DFT results

Formula & Space group & Case & Functional & Remark & Result \\
\hline
dry ice (carbon dioxide) & - & [110] axis strained uniaxially by +3% & r2SCAN+D3(BJ) & doubtful & hole eff. mass (directional harmonic avg.) 4.102 m_e \\
tetragonal LiCdBN2 & I-4m2 & lattice fixed to that of LiMgBN2 & TASK & - & hole eff. mass (directional harmonic avg.) 0.842 m_e \\
triclinic Na2ZnBr2I2 & P1 & - & DFT (r2SCAN) & doubtful & hole eff. mass (directional harmonic avg.) 1.585 m_e \\
orthorhombic PbZn2O3 & Immm & - & DFT (LDA) & - & hole eff. mass (directional harmonic avg.) 0.744 m_e; Voigt–Reuss–Hill shear modulus 60.43 GPa; Hill Young's modulus EH 160.6 GPa; Poisson's ratio (Hill) 0.329; polycrystalline longitudinal sound velocity 5.173 km/s \\
trigonal BaHfP2O8 & P-3m1 & - & LMBJ & doubtful & hole eff. mass (directional harmonic avg.) 2.734 m_e \\
trigonal CsHgCoH6 & P312 & at p = 3 GPa & vdW-DF3-opt1 & doubtful & hole eff. mass (directional harmonic avg.) 5.893 m_e \\
orthorhombic SrHgF4 & Cmcm & - & DFT (r2SCAN) & doubtful & hole eff. mass (directional harmonic avg.) 1.659 m_e \\
GaAl4AsSb4 & Imm2 & - & DFT (r2SCAN) & - & hole eff. mass (directional harmonic avg.) 0.184 m_e \\
monoclinic Sn2H2Cl4 & P2_1/c & at p = 1.5 GPa & TM & - & hole eff. mass (directional harmonic avg.) 1.641 m_e \\
CdPb3Se2Te2 & R3m & - & DFT (r2SCAN) & - & hole eff. mass (directional harmonic avg.) 0.303 m_e \\
monoclinic SbAs3S4Te2 & Cm & lattice fixed to that of SbGa3S4Te2 & DFT (r2SCAN) & - & hole eff. mass (directional harmonic avg.) 0.799 m_e \\
rhombohedral NaLiGeTeO6 & R3 & under biaxial strain of +1% in the (0001) plane & DFT (r2SCAN) & doubtful & hole eff. mass (directional harmonic avg.) 4.509 m_e \\